DFT results

Task: estimate the r2SCAN+D3(BJ) result for MgBi₂Te₄ [R-3m].
Answer: hole mass (harmonic mean over directions) 0.345 m_e, shear modulus (Hill average) 19.49 GPa, Young's modulus (Hill average) 48.80 GPa, elastic constant C11 72.18 GPa and elastic constant C12 22.92 GPa